First-principles data

VSiGe in P3₁12 | r2SCAN | DOS within ~0.4 eV of EF 0.462 states/eV per atom | energy of mixing ΔE_mix (reference states: VSi₂ and VGe₂, both in space group P6422) 35.61 meV per atom
Ag7In in Fm-3m, Sn substituting for In, 1 in 4 | r2SCAN | DOS within ~0.4 eV of EF 0.234 states/eV per atom
Ba₂Au₄AgSi₃ in C222, As-for-Si substitution (5-fold site), 1/9 substitution | optPBE-vdW | DOS within ~0.4 eV of EF 0.383 states/eV per atom
Mn₅NiS₈ in I-4m2, Fe-for-Mn substitution (4-fold site), 1/10 substitution | HSE06 | DOS within ~0.4 eV of EF 0.238 states/eV per atom | spin polarisation near the Fermi level 98.23 % | M_tot per cell 19 Bohr magnetons | max. atomic spin moment ms 3.935 Bohr magnetons
Ge₇C in P-43m, neutral Ge monovacancy (next to 4 Ge), 32 atoms per supercell | GFN1-xTB (tight binding) | DOS within ~0.4 eV of EF 0.337 states/eV per atom
CaIr₂Ge₂ in I4/mmm, neutral Ar interstitial, 25 atoms per supercell | r2SCAN | DOS within ~0.4 eV of EF 0.270 states/eV per atom
Ta2WMoN4 in P3m1, neutral Ta vacancy (site 2 of 2), 32-atom cell | r2SCAN | DOS within ~0.4 eV of EF 0.210 states/eV per atom
Y₃Ru₃Ga₈ in C2/m, Sc-for-Y substitution (16-fold site), 1/6 substitution | r²SCAN+SOC | DOS within ~0.4 eV of EF 0.492 states/eV per atom
Sc₂AsTe in R-3m, Cl-for-Te substitution, 1/7 substitution | MS-PBEl | DOS within ~0.4 eV of EF 0.449 states/eV per atom
La₃ZnO in Imma | r²SCAN+rVV10 | DOS within ~0.4 eV of EF 0.668 states/eV per atom
Tc₂P₃ in C2/m, neutral C interstitial, 30 atoms per supercell | r2SCAN | DOS within ~0.4 eV of EF 0.295 states/eV per atom
Hf₂TiMo₃N₆ in P1 | SOGGA11 | DOS within ~0.4 eV of EF 0.315 states/eV per atom
CoPdSi in P4/nmm, Ge-for-Si substitution, 1/8 substitution | MS1 | DOS within ~0.4 eV of EF 0.752 states/eV per atom
MoSi2-type Ti2Pd in I4/mmm, Na substituting for Ti, 1 in 18 | r²SCAN+SOC | DOS within ~0.4 eV of EF 0.799 states/eV per atom
ZrCo₃Si₂ in C2/m | LDA | DOS within ~0.4 eV of EF 0.745 states/eV per atom
Ag9Ga2Sn in P4/mmm, Cd substituting for Ag (site 2 of 4), 1 in 18 | r2SCAN (remark: doubtful) | DOS within ~0.4 eV of EF 0.289 states/eV per atom
MnFe2Si in Fm-3m, Lu substituting for Mn, 1 in 8 | LDA (VWN) | DOS within ~0.4 eV of EF 0.789 states/eV per atom | spin polarisation near the Fermi level 68.61 % | M_tot per cell 19.99 Bohr magnetons | max. atomic spin moment ms 2.441 Bohr magnetons
SrRuIr₂Ga₄ in R-3m, Ba-for-Sr substitution, 1/4 substitution | PBEsol | DOS within ~0.4 eV of EF 0.441 states/eV per atom
Ir₃NiB₃ in R-3, Se-for-B substitution, 16.7% Se doping | PBEsol | DOS within ~0.4 eV of EF 0.375 states/eV per atom
Co₂ZrSi₂ in I4/mmm, Ag-for-Zr substitution, 1/5 substitution | r2SCAN | DOS within ~0.4 eV of EF 0.468 states/eV per atom
CsCl-type RuAl, Gd-for-Ru substitution, 25% Gd doping | LDA | DOS within ~0.4 eV of EF 0.546 states/eV per atom | spin polarisation near the Fermi level -1.46 % | M_tot per cell 7.331 Bohr magnetons | max. atomic spin moment ms 6.941 Bohr magnetons
MgTi₂Pt₂CuZn₂ in P-4m2 | BEEF-vdW | DOS within ~0.4 eV of EF 0.569 states/eV per atom
Ni₂Cu₇ in P-62m, Pd-for-Cu substitution (13-fold site), 14.3% Pd doping | MS0 | DOS within ~0.4 eV of EF 0.701 states/eV per atom
B11 TiAg in P4/nmm, Au-for-Ti substitution, 1/16 substitution | vdW-DF-cx | DOS within ~0.4 eV of EF 0.696 states/eV per atom